Computed values

outward diffusion of B at the Ni/Si-terminated NiSi(010) surface, axes b < a < c, 1.7 B atoms/nm², from its most stable site 2.15 to 4.3 Å deep to that up to 2.15 Å deep / RPBE on rescaled rev-vdW-DF2 geometries (remark: not checked against measurements; the saddle leads to a state with a displaced host atom; not the effective barrier, as the route passes a lower minimum that would trap the atom) / ETS − EIS without zero-point energy: 0.23 eV